Calculated properties

K2CdF4 (I4/mmm) / HSE06, on the structure from r2SCAN / ion-clamped dielectric constant from the HSE06 hybrid functional 1.99
Li2MoO3 (C2/m) / r2SCAN+U / mean atomic volume 9.3 Å^3/atom